Formula  Symmetry  System  Functional  Remark  Result
Hf3Nb3Pt2  Pmm2  uniaxially strained by -4.5% along [010], zero transverse strain  r2SCAN+SOC  -  electronic density of states near the Fermi level (within about 0.2 eV) 0.559 states/eV per atom; ΔE vs. the undeformed cell 43.92 meV atom⁻¹; uniaxial stress (+ tensile, − compressive) -18.09 GPa
infinite-layer SrCuO2  P4/mmm  uniaxially strained by +1.5% along [001], zero transverse strain  HSE  -  electronic density of states near the Fermi level (within about 0.2 eV) 0.140 states/eV per atom; ΔE vs. the undeformed cell 1.648 meV atom⁻¹; uniaxial stress (+ tensile, − compressive) 2.598 GPa
CaPdAl2Ge  I4mm  -  r2SCAN+rVV10+SOC  -  electronic density of states near the Fermi level (within about 0.2 eV) 0.226 states/eV per atom
Ca2HfBiO6  R3  +3% uniaxial strain along [1-100], other dimensions held  r²SCAN  -  electronic density of states near the Fermi level (within about 0.2 eV) 0.373 states/eV per atom; ΔE vs. the undeformed cell 8.809 meV atom⁻¹; uniaxial stress (+ tensile, − compressive) 6.928 GPa
IrGe  P6_3mc  -  vdW-DF-cx  -  electronic density of states near the Fermi level (within about 0.2 eV) 0.536 states/eV per atom; ⟨vF⟩ 5.740 10⁵ m/s
W  Fd-3m  -  DFT-LDA  -  electronic density of states near the Fermi level (within about 0.2 eV) 1.350 states/eV per atom
SnSSe  R3m  -  rVV10  -  electronic density of states near the Fermi level (within about 0.2 eV) 0.398 states/eV per atom
TiZr2C2  Immm  +3% biaxial strain parallel to (001)  GGA-PBEsol  -  electronic density of states near the Fermi level (within about 0.2 eV) 0.517 states/eV per atom; ΔE vs. the undeformed cell 31.75 meV atom⁻¹; average in-plane stress (tensile positive) 11.44 GPa
GeSi2C2Sn  I-4m2  -  r²SCAN  -  electronic density of states near the Fermi level (within about 0.2 eV) 0.081 states/eV per atom
PdPt4  C2/m  -0.5% uniaxial strain along [010]  r²SCAN  -  electronic density of states near the Fermi level (within about 0.2 eV) 1.792 states/eV per atom; ΔE vs. the undeformed cell 0.134 meV atom⁻¹; uniaxial stress (+ tensile, − compressive) -0.888 GPa
CoPt3Ti3Al  C222  -  OFR2  -  electronic density of states near the Fermi level (within about 0.2 eV) 0.695 states/eV per atom
Zr2S3Se  Cm  -  vdW-DF-C09  doubtful  electronic density of states near the Fermi level (within about 0.2 eV) 0.471 states/eV per atom
TiW2NiSi4  Pm  -  GAM  -  electronic density of states near the Fermi level (within about 0.2 eV) 0.666 states/eV per atom
Rh3CuAl4  Pmmm  -  HSE  -  electronic density of states near the Fermi level (within about 0.2 eV) 0.292 states/eV per atom
Cd3SiO  Imma  -  DFT-LDA  -  electronic density of states near the Fermi level (within about 0.2 eV) 0.197 states/eV per atom
Ti3TaCd2C2  P3m1  -  r²SCAN  -  electronic density of states near the Fermi level (within about 0.2 eV) 0.574 states/eV per atom; arithmetic mean of the Voigt and Reuss shear moduli 77.36 GPa; aggregate Young's modulus Y (VRH) 193.7 GPa; elastic constant C11 263.2 GPa; elastic constant C12 48.36 GPa; elastic constant C13 80.52 GPa